First-principles data

At the r2SCAN with a full core hole level, an O atom (neighbours Ga at 1.83 Å (which has 4 O), Ga at 1.92 Å (4 O), Zn at 2.12 Å (5 O)) in glassy InGaZnO4 (pristine structure from quench run 2, 1 eV line broadening, absolute energy scale set by the measured peak of ZnO) (remark: such values missed their lab check; a learned potential made the glass) shows an O K-edge absorption onset at a cross section of 0.25 Mb of 532.20 eV, a centroid energy of the O K-edge absorption spectrum between 528 and 548 eV of 538.35 eV, an O K-edge NEXAFS peak position (1st of 3) of 535.4 eV, an O K-edge NEXAFS peak energy (2nd peak out of 3) of 539.4 eV and an O K-edge absorption peak energy (3rd of 3 peaks) of 546.3 eV.